compound, space group, system, theory, remark, result
"bare Ge(100), with buckled dimers (p(2×2))", -, "surface Ge atom (bonded to 3 Ge, and to Ge of the adsorbate; 0.4 Å below the adsorbate-free surface's top heavy atom) beside reacted GeCl4 (split into Cl2Ge (on Ge) and 2 × Cl (on Ge)), coverage 0.78 per nm²", r2SCAN on r2SCAN+rVV10 geometries, other products may be lower, ground-state QTAIM charge of Ge -0.05 e; Bader charge of Ge with the core hole (hole charge included) -0.39 e
a free-standing (-111) film of 6 cation layers cut from monoclinic (P21/c) Hf0.5Zr0.5O2, -, "Hf and Zr in alternate planes, bare, doped with 2 Ga for Hf and 1 O vacancy per 44 Å² cell, dopants in the second cation layer", r2SCAN on r2SCAN+rVV10 geometries, not checked against measurements; includes a move of the O vacancy to the surface, "solution energy per Ga, taking up β-Ga2O3 and giving off monoclinic HfO2 1.011 eV per Ga; doping-induced shift of the dopant-side vacuum level relative to the far-side vacuum level -0.05 eV"
O diffusion along the Σ13 (510)[001] symmetric tilt grain boundary in fcc Cu, -, -, RPBE, the same calculation in r2SCAN missed its lab check, "activation enthalpy of diffusion in the [001] direction, including any defect formation enthalpy 0.31 eV; activation enthalpy of diffusion in the [1-50] direction, including any defect formation enthalpy 1.20 eV; minimum activation energy over directions, referenced to bulk diffusion -0.16 eV; activation energy of the triple product sδD_gb minus that of bulk diffusion (easiest direction) -1.29 eV"
pristine Ru(0001) slab, -, "band of the wag of NH2 bonded to two Ru (one mode per cell) at the reacting site before the step NH2* → NH* + H* (earlier: NH2 is adsorbed alone), cell covering 1.0 square nanometres", PBEsol, not checked against measurements, IR intensity per cell with the field normal to the surface 0.0 km/mol
"θ_O = 0.5 ML on Mo(110), threefold hollow sites, (2×1)", -, "band of the skeletal bend at N bonded to two C and two Mo (mixed with the antisymmetric Mo-N stretch of N bonded to two C and two Mo; the lower in wavenumber of 2 such; one mode per cell) at the reacting site after the step SiMe3(NMe2) → SiMe3* + NMe2*, cell covering 1.1 square nanometres", rev-vdW-DF2, such values missed their lab check in r2SCAN+rVV10; the product may have lower forms, harmonic wavenumber 450 cm^-1
Al3GaP4, P-43m, "Ir substituting for Al, alloy with an ordered atomic arrangement", r2SCAN with HSE06 band edges, such peaks were too low in GaN, PL peak position for radiative electron capture by the +1 charge state 1.10 eV
reaction 2 Co(acac)3(g) + 11 SiCl4(g) → Co2Si(s) + 10 SiCl2(g) + 9 C2H2(g) + 12 CO(g) + 24 HCl(g), -, acac: acetylacetonate, RPBE//rev-vdW-DF2, "this method missed its lab check, putting depositions too far uphill", reaction energy (electronic) 63.38 eV; Gibbs free energy of reaction at 200 °C and 1 bar partial pressure of each gas 26.65 eV; Gibbs free energy of reaction at 300 °C and 1 bar partial pressure of each gas 19.98 eV; Gibbs free energy of reaction at 400 °C and 1 bar partial pressure of each gas 13.32 eV
abstraction reaction GeCl2 + SiCl3 → GeCl + SiCl4 in the gas phase, -, -, ωB97X-D3(BJ), -, new Si–Cl bond length in the second product 2.02 Å; Si–Cl Mayer bond order in the second product (new bond) 1.25; Hirshfeld atomic charge of Si in the second reaction product 0.34 e
amorphous In-Ga-Zn oxide (In:Ga:Zn = 2:3:1), -, "Ga atom (bonded to 4 O; 3.52 Å from the defect) at an O vacancy (charge +2; the missing O was bonded to 1 In and 2 Ga; nearest metals In at 2.0 Å, Ga at 2.3 Å, Ga at 2.5 Å, Ga at 3.5 Å and Ga at 3.7 Å)", r2SCAN, such values missed their lab check; a learned potential made the glass; includes a lasting rearrangement of the glass, ⁷¹Ga quadrupole coupling constant (C_Q) -8.8 MHz; EFG asymmetry parameter η 0.67
a single Ta adatom at an A step (with a square microfacet) of Re(0001), -, -, transition-state theory on r2SCAN+rVV10, this method missed its lab check on barriers, adatom jump rate per path on the terrace at 25 °C 3.7e+06 s⁻¹; adatom jump rate per path on the terrace at 100 °C 5.3e+07 s⁻¹; adatom jump rate per path on the terrace at 250 °C 1.1e+09 s⁻¹; adatom jump rate per path on the terrace at 400 °C 5.8e+09 s⁻¹
amorphous Al2O3 between TiN(001) electrodes with 5.2 more O per nm², -, Ti atom (bonded to 5 N at 1.94 to 2.14 Å and 1 O at 2.17 Å; bonded to the added O; 2.2 Å into the electrode from the electrode's other outer plane) at O on N's site (4.3 Å into the electrode from the electrode's outer plane) in a stack, r2SCAN ΔSCF, "atoms' shifts narrowly missed their lab check; one small model of the interface; the stack has a lower, rebuilt form", XPS binding-energy shift of Ti 2p from the same atom's defect-free value 0.11 eV
splitting of Al(CH2CHCH2)Cl2* into AlCl2* and CH2CHCH2* on the NiAl(100) surface with aluminum as the outermost layer, -, -, r2SCAN+rVV10//rev-vdW-DF2, this method puts whole depositions too far uphill, reaction energy at infinite separation of the adsorbed species -0.20 eV
individual Nb atom on a free-standing 1H-MoSe2 membrane with a hole of one Mo atom and the six Se atoms bonded to it, -, -, HSE06+rVV10 on r2SCAN+rVV10 geometries, the same calculation in r2SCAN+rVV10 missed its lab check; includes a lasting relaxation of the sheet; the empty opening is metastable, "adsorption energy at the most stable site, relative to the isolated atom (positive = bound) 7.87 eV; E_TS − E_free atom for penetration through the sheet -7.13 eV; energy of the lowest-energy site referenced to the adatom on the pristine sheet -5.60 eV; energy change from an adatom on the pristine sheet to the transition state for crossing the sheet -4.86 eV"
reaction Si3H8* → SiH3SiH2* + SiH3* on Si-terminated PtSi(011) (axes b < a < c) precovered with 4.4 PF3 per nm², -, 1.58 nm² of surface per periodic cell, harmonic transition-state theory on optB88-vdW//rev-vdW-DF2, "the same calculation in rev-vdW-DF2 missed its lab check on clean surfaces' barriers; the surface itself rearranges; the layer rearranges into a higher form than its reference, and a lower one may exist; an adsorbed state may be short-lived; the layer rearranges into a lower form than its reference; the layer has a lower arrangement that the search missed; the search may have missed a lower arrangement of the layer; only an estimate, as no saddle converged; may be too fast, as any rise to the separated fragments isn't counted", "log10 k_b (s⁻¹ per site, unit coverages) at 300 °C 4.5"
"fluorinated monoclinic ZrO2(-111), with 18.0 F per nm²", -, "reaction Zr(NH2)* + F* + NH3(g) → Zr(NH2)2* + HF(g) at a top Zr atom (originally bonded to 6 F; already out on the surface, 6.4 Å from its lattice site), in a rebuilt form of the surface, 1.33 nm² cell", HSE06-D3(BJ)//r2SCAN+rVV10, "not checked against measurements; a state may be metastable; includes a rearrangement of the surface; the surface has many rebuilt forms, and lower ones may exist; the surface is metastable, as it has a lower form", ligand uptake energy (negative = exothermic) 0.77 eV
reaction ZrCpCl3* → ZrCpCl2* + Cl* on Si-terminated ZrSi2(021) (axes c < a < b), -, -, harmonic transition-state theory on RPBE//rev-vdW-DF2, "the barrier may be too low, as DFT didn't follow the whole path", "log10 k_b (s⁻¹ per site, unit coverages) at 300 °C 4.7; log₁₀ of the surface reaction probability per collision from the gas phase at 300 °C -8.4"